First-principles data

orthorhombic Cd(OH)F (P2₁2₁2₁) | r2SCAN+rVV10 | net moment: 0.0 μB per atom
monoclinic DyTiO₃Cl (C2/m) | r2SCAN+rVV10 (remark: 4f moments left out) | net moment: 0.0 μB per atom
rhombohedral PtTe₂ (R-3m) | r2SCAN+rVV10 | net moment: 0.0 μB per atom
Nd8BiO4(AsO4)7 (P1) | HSE06 (remark: 4f moments left out) | net moment: 0.0 μB per atom
SiPSe (P21) | r2SCAN+rVV10 | net moment: 0.0 μB per atom
triclinic Co₂V₂O₇ (P-1) | r2SCAN | net moment: 0.0 μB per atom
rhombohedral Mg₂PBr (R-3m) | r2SCAN | net moment: 0.0 μB per atom
CaPbLu7Al7O24 (P1) | PBE0 | net moment: 0.0 μB per atom
orthorhombic Sn₄Os₃O₁₄ (Pnnm) | r2SCAN | net moment: 0.0 μB per atom
trigonal Mn₄V₂O₉ (P-3c1) | r2SCAN+U | net moment: 0.0 μB per atom
hexagonal InAl₆Sb₇ (P6₃) | r2SCAN+rVV10 | net moment: 0.0 μB per atom
tetragonal PaOs₂Si₂ (I4/mmm) | r2SCAN (remark: the magnetic order is undecided) | net moment: 0.0 μB per atom